When gaseous WOF (name: fluorooxotungsten) is calculated with B2GP-PLYP-D3(BJ)//ωB97X-D3(BJ) (remark: not checked against measurements), the vertical ionization potential is 9.38 eV, the adiabatic ionization energy (AIE) is 8.68 eV and the vertical electron affinity is 1.73 eV.
We ran ωB97M-V//ωB97X-D3(BJ) on gaseous Zr(NH2) (name: amidozirconium) (remark: not checked against measurements; a ground state's spin is unsure) and found that its vertical ionization potential is 6.08 eV, its adiabatic ionization energy (AIE) is 6.07 eV and its adiabatic electron affinity E_ea is 0.43 eV.
When gaseous Sb2 (name: diantimony) is calculated with r2SCAN-D4//ωB97X-D3(BJ) (remark: not checked against measurements), the vertical ionization potential is 8.57 eV, the adiabatic ionization energy (AIE) is 8.34 eV, the vertical electron affinity is 1.24 eV, the adiabatic electron affinity E_ea is 1.43 eV and the vertical detachment energy of the anion is 1.38 eV.
When gaseous NiClBr (name: bromochloronickel) is calculated with PBE0-D3(BJ)//ωB97X-D3(BJ) (remark: not checked against measurements), the vertical ionization potential is 10.65 eV and the adiabatic electron affinity E_ea is 2.87 eV.
When gaseous Ir(SiH3)(CO)2 (name: dicarbonyl(silyl)iridium) is calculated with r2SCAN-D4//ωB97X-D3(BJ) (remark: not checked against measurements), the vertical ionization potential is 8.59 eV, the adiabatic ionization energy (AIE) is 8.18 eV, the vertical electron affinity is 1.71 eV, the adiabatic electron affinity E_ea is 2.04 eV and the vertical detachment energy of the anion is 2.18 eV.
When gaseous SnCl(NH2) (name: amidochlorotin) is calculated with B2GP-PLYP-D3(BJ)//ωB97X-D3(BJ) (remark: not checked against measurements), the vertical ionization potential is 9.70 eV, the adiabatic ionization energy (AIE) is 9.01 eV, the vertical electron affinity is 0.41 eV, the adiabatic electron affinity E_ea is 0.80 eV and the vertical detachment energy of the anion is 1.38 eV.
When gaseous ReCl3 (name: rhenium trichloride) is calculated with r2SCAN-D4//ωB97X-D3(BJ) (remark: not checked against measurements), the vertical ionization potential is 8.66 eV, the adiabatic ionization energy (AIE) is 8.04 eV and the vertical electron affinity is 2.35 eV.
We ran r2SCAN-D4//ωB97X-D3(BJ) on gaseous [NbCl5]2 (name: niobium pentachloride dimer) (remark: not checked against measurements) and found that its vertical ionization potential is 9.96 eV, its adiabatic ionization energy (AIE) is 9.54 eV, its vertical electron affinity is 3.38 eV, its adiabatic electron affinity E_ea is 3.62 eV and its vertical detachment energy of the anion is 3.77 eV.
We ran r2SCAN-D4//ωB97X-D3(BJ) on gaseous As(NMe2)2 (name: bis(dimethylamido)arsenic) (remark: not checked against measurements) and found that its vertical ionization potential is 6.31 eV, its adiabatic ionization energy (AIE) is 5.81 eV, its vertical electron affinity is 0.28 eV, its adiabatic electron affinity E_ea is 0.76 eV and its vertical detachment energy of the anion is 1.12 eV.
We ran r2SCAN-D4//ωB97X-D3(BJ) on gaseous TaMeCl (name: chloro(methyl)tantalum) (remark: not checked against measurements; a ground state's spin is unsure) and found that its vertical ionization potential is 7.33 eV, its adiabatic ionization energy (AIE) is 6.92 eV, its vertical electron affinity is 0.84 eV, its adiabatic electron affinity E_ea is 0.89 eV and its vertical detachment energy of the anion is 1.09 eV.
When gaseous ZrCl(NH2)2 (name: diamidochlorozirconium) is calculated with r2SCAN-D4//ωB97X-D3(BJ) (remark: not checked against measurements), the vertical ionization potential is 6.50 eV, the adiabatic ionization energy (AIE) is 6.41 eV, the vertical electron affinity is 0.18 eV, the adiabatic electron affinity E_ea is 0.30 eV and the vertical detachment energy of the anion is 0.43 eV.
When gaseous InCl(OEt) (name: chloro(ethoxo)indium) is calculated with r2SCAN-D4//ωB97X-D3(BJ) (remark: not checked against measurements), the vertical ionization potential is 8.44 eV, the vertical electron affinity is 2.16 eV, the adiabatic electron affinity E_ea is 2.83 eV and the vertical detachment energy of the anion is 3.18 eV.
When gaseous ZrFCl2 (name: dichlorofluorozirconium) is calculated with r2SCAN-D4//ωB97X-D3(BJ), the vertical ionization potential is 8.06 eV.
We ran ωB97M-V//ωB97X-D3(BJ) on gaseous GeBrI3 (name: bromotriiodogermane) and found that its vertical ionization potential is 9.65 eV.
We ran PBE0-D3(BJ)//ωB97X-D3(BJ) on gaseous CoCl(CO) (name: carbonylchlorocobalt) (remark: not checked against measurements) and found that its vertical ionization potential is 9.22 eV, its adiabatic ionization energy (AIE) is 8.86 eV, its adiabatic electron affinity E_ea is 1.65 eV and its vertical detachment energy of the anion is 1.85 eV.
We ran CCSD(T)//ωB97X-D3(BJ) on gaseous RuMe4 (name: tetramethylruthenium) (remark: not checked against measurements) and found that its vertical ionization potential is 7.55 eV, its adiabatic ionization energy (AIE) is 7.46 eV, its adiabatic electron affinity E_ea is 0.37 eV and its vertical detachment energy of the anion is 1.39 eV.
When gaseous PdI (name: palladium monoiodide) is calculated with r2SCAN-D4//ωB97X-D3(BJ) (remark: not checked against measurements; includes a large, rough spin-orbit shift), the vertical ionization potential is 8.62 eV and the adiabatic electron affinity E_ea is 2.20 eV.
When gaseous Ga(hfac) (name: (hexafluoroacetylacetonato)gallium) is calculated with r2SCAN-D4//ωB97X-D3(BJ) (remark: not checked against measurements), the vertical ionization potential is 9.58 eV, the adiabatic ionization energy (AIE) is 8.91 eV, the vertical electron affinity is 1.30 eV, the adiabatic electron affinity E_ea is 1.96 eV and the vertical detachment energy of the anion is 2.35 eV.
When gaseous CClBr3 (name: tribromochloromethane) is calculated with ωB97M-V//ωB97X-D3(BJ), the vertical ionization potential is 10.40 eV.
We ran B2GP-PLYP-D3(BJ)//ωB97X-D3(BJ) on gaseous SnMeBr2 (name: dibromo(methyl)tin) (remark: not checked against measurements) and found that its vertical ionization potential is 8.39 eV, its adiabatic ionization energy (AIE) is 7.54 eV, its vertical electron affinity is 2.46 eV, its adiabatic electron affinity E_ea is 3.18 eV and its vertical detachment energy of the anion is 3.57 eV.
When gaseous SiClI2 (name: chlorodiiodosilyl radical) is calculated with ωB97M-V//ωB97X-D3(BJ) (remark: not checked against measurements), the vertical ionization potential is 8.26 eV, the vertical electron affinity is 2.29 eV, the adiabatic electron affinity E_ea is 3.27 eV and the vertical detachment energy of the anion is 3.76 eV.
We ran r2SCAN-D4//ωB97X-D3(BJ) on gaseous Zn(CH2Ph)Cl (name: (benzyl)chlorozinc) (remark: this method's mean absolute error is over its lab check's limit) and found that its vertical ionization potential is 8.32 eV.
When gaseous HfBr(NMe2)3 (name: bromotris(dimethylamido)hafnium) is calculated with r2SCAN-D4//ωB97X-D3(BJ) (remark: not checked against measurements), the vertical ionization potential is 7.52 eV and the adiabatic ionization energy (AIE) is 7.15 eV.
When gaseous TaCl5(NH3) (name: amminepentachlorotantalum) is calculated with B2GP-PLYP-D3(BJ)//ωB97X-D3(BJ) (remark: not checked against measurements), the vertical ionization potential is 10.39 eV, the adiabatic ionization energy (AIE) is 9.74 eV, the vertical electron affinity is 1.86 eV, the adiabatic electron affinity E_ea is 2.15 eV and the vertical detachment energy of the anion is 2.41 eV.